Calculations on monoclinic In1 N5 Sc4 (C2/m) with r2SCAN+D3(BJ)-ATM yield a total (electronic + ionic) dielectric constant of 41.3.
With AM05, we obtain for rock-salt ZrC (Fm-3m) a near-Fermi-level density of states (DOS, window half-width ≈ 0.2 eV) of 0.154 states/eV per atom, a mean magnitude of the group velocity on the Fermi surface of 5.637 10⁵ m/s, a G_VRH of 173.1 GPa, a Young's modulus (Voigt–Reuss–Hill average) of 417.4 GPa, a C11 of 504.6 GPa and a C12 of 102.7 GPa. In experiments on it, the shear modulus is 172 GPa (single crystal, 298 K, carbon-deficient, C/Zr 0.89-0.94), the Young's modulus is 402 GPa (before irradiation), the C11 is 472 GPa (cubic, single crystal, 298 K) and the C12 is 98.7 GPa (rock salt, single crystal).
Calculations on WGe2SiO8 (P3m1) with DFT-PBEsol yield a ρ of 3.051 g/cm3, a mean nearest-neighbour distance of 1.702 angstrom, a unit-cell edge length a of 5.734 angstrom, a c lattice constant of 9.273 angstrom and an average nearest-neighbor distance at the 4-coordinate W site of 1.860 angstrom.
Calculations on InAl5P6 (P3m1) with DFT-PBEsol yield an average electron effective mass of 0.33 mₑ.